Calculated properties

When ErAgTe2 (P3m1, No. 156) (temperature: 300) is calculated with Boltzmann equation in the hybrid HSE06, the mean phonon thermal conductivity at room temperature from Boltzmann transport with the HSE06 hybrid functional is 0.98 W/m·K, the κL along the lowest-κ direction at room temperature (HSE06, BTE) is 0.73 W/m·K, the anisotropy factor κ_lat(max)/κ_lat(min) at room temperature from the BTE with the HSE06 hybrid functional is 1.50, the mean relative phonon linewidth at room temperature (BTE, HSE06) is 6.30 % and the ratio of coherences' conductivity κC to total lattice thermal conductivity at room temperature (Boltzmann equation, HSE06) is 12.00 %.
When B4C (Cm, No. 8) (temperature: 300) is calculated with Boltzmann equation in the hybrid HSE06, the mean phonon thermal conductivity at room temperature from Boltzmann transport with the HSE06 hybrid functional is 175.52 W/m·K, the κL along the lowest-κ direction at room temperature (HSE06, BTE) is 162.89 W/m·K, the anisotropy factor κ_lat(max)/κ_lat(min) at room temperature from the BTE with the HSE06 hybrid functional is 1.17, the mean relative phonon linewidth at room temperature (BTE, HSE06) is 0.17 % and the ratio of coherences' conductivity κC to total lattice thermal conductivity at room temperature (Boltzmann equation, HSE06) is 0.19 %. Experimentally, B4C (rhombohedral, R-3m) has a thermal conductivity of 27.2 W/(m K) (ceramic, hot pressed).